First-principles data

PET-OMat-S (machine-learned potential) predicts that a 2D form of ordered MoSe0.25S0.75Te (remark: doubtful: the cell and its end members may not have kept one structure) has a mixing energy relative to isostructural MoSeTe and MoSTe sheets of -1.263 meV atom⁻¹.

r2SCAN meta-GGA gives a sheet of Mo3Se2STe3 (remark: doubtful: the cell and its end members may not have kept one structure) a mixing energy relative to isostructural MoSeTe and MoSTe sheets of -3.275 meV atom⁻¹.

Stillinger-Weber (force field) gives a 2D form of ordered MoSe0.5S0.5Te (remark: doubtful: the cell and its end members may not have kept one structure) a mixing energy relative to isostructural MoSeTe and MoSTe sheets of 0.628 meV atom⁻¹.

Stillinger-Weber (force field) predicts that a sheet of Mo3SeS2Te3 (remark: doubtful: the cell and its end members may not have kept one structure) has a mixing energy relative to isostructural MoSeTe and MoSTe sheets of -0.176 meV atom⁻¹.